Calculated properties

Within r²SCAN+rVV10, the orthorhombic CaAg(001)/cubic BAs(111)B interface, coincidence cell 2 is found to have a minimum interfacial distance of 2.68 angstrom. the hexagonal WSe2(0001)/GaSe(0001) [P63/mmc] interface was studied in r²SCAN+rVV10, where its work of interfacial separation equals 0.260 J/m^2, its minimum interfacial distance equals 3.65 angstrom and its interface dipole (ID) equals 0.0145 eV. the orthorhombic RuAs2(010)/tetragonal AgInS2(103) interface was studied in r²SCAN+rVV10, where its work of interfacial separation equals 0.978 J/m^2, its minimum interfacial distance equals 2.18 angstrom and its interface dipole (ID) equals -1.29 eV. Within r²SCAN+rVV10, the cubic LaPd3(111)/cubic BAs(111)A interface, coincidence cell 3 (remark: this method failed a lab check: work of separation) is found to have a work of interfacial separation of 2.28 J/m^2. Within r²SCAN+rVV10, SiH on PtO2 (remark: unreliable, as it has next to no gap) is found to have an interlayer binding energy per unit area of 10.2 meV Å⁻², an interface spacing of 2.29 angstrom and an interfacial dipole shift of -0.314 eV. TiN(001) with a Rh(001) overlayer was studied in r²SCAN+rVV10, where its work of separation (WoS) equals 3.36 J/m^2, its work of adhesion (limited to the metal's work of cohesion) equals 3.36 J/m^2, its wetting angle equals 84.7 degrees and its equilibrium interface separation d_eq equals 2.02 angstrom. Within r²SCAN+rVV10, the tetragonal SnO2(100)/orthorhombic Sr2Ta2O7(010) interface is found to have a work of interfacial separation of 0.519 J/m^2, a minimum interfacial distance of 2.56 angstrom and an interface dipole (ID) of 0.145 eV. Within r²SCAN+rVV10, the orthorhombic LaFeO3(110)/trigonal SiO2(10-10) interface is found to have a minimum interfacial distance of 1.61 angstrom. Ti3W2B4 in Immm was studied in r2SCAN meta-GGA, where its E_f equals -0.78 eV atom⁻¹. Fm-3m SrS(100) on Pnnm FeSe2(101) was studied in r²SCAN+rVV10, where its work of interfacial separation equals 0.597 J/m^2, its minimum interfacial distance equals 3.11 angstrom and its interface dipole (ID) equals -0.992 eV. Within r²SCAN+rVV10 with HSE06 band edges, a MAX-phase Zr2InN(0001)/trirutile MgSb2O6(001) Schottky contact (remark: this method failed a lab check: a barrier's change between two metals on one substrate) is found to have a Schottky barrier to the conduction band of 0.223 eV and a Schottky barrier to the valence band of 3.05 eV. Within r2SCAN meta-GGA, Nb2Be in I4/mcm, #140 is found to have a modulus of elasticity in shear of 91 GPa and a modulus of elasticity in tension of 232 GPa.